{"formula": "Si3C5", "sg": "P-43m", "xc": "PET-MAD-S 1.6 (machine-learned potential)", "energy of mixing from C and Si in the Fd-3m structure [meV/atom]": 84.49}
{"formula": "β-SiC", "xc": "GFN1-xTB (tight binding)", "energy of mixing from C and Si in the Fd-3m structure [meV/atom]": 27.53}